[LDA] orthorhombic ScVSi₂ (space group Pmn2₁, orthorhombic): V/N = 14.7 Å3/atom
[r²SCAN] orthorhombic CdHg₂Zn₂Te₅ (space group Imm2, orthorhombic), +1.5% uniaxial strain parallel to [100]: V/N = 32.7 Å3/atom